Calculated properties

We ran PBEsol on Ti on C's site in 4H-SiC (P63mc) (4H polytype, hexagonal (h) C site, charge +1, 1 unpaired electron, Ti relaxed off the site, like an interstitial beside a vacancy) (remark: from a small supercell, whose images affect the defect strongly) and found that its distance from Ti to C (the 2 nearest C among the neighbors of Ti and of its starting site) is 2.18 Å, its stretching force constant between Ti and C (the 2 nearest C among the neighbors of Ti and of its starting site) is 7.2 eV/Å², its distance from Ti to Si (the nearest Si among the neighbors of Ti and of its starting site) is 2.20 Å, its stretching force constant between Ti and Si (the nearest Si among the neighbors of Ti and of its starting site) is 15.8 eV/Å², its distance from Ti to Si (the 2nd to 3rd nearest Si among the neighbors of Ti and of its starting site) is 2.30 Å and its stretching force constant between Ti and Si (the 2nd to 3rd nearest Si among the neighbors of Ti and of its starting site) is 11.9 eV/Å².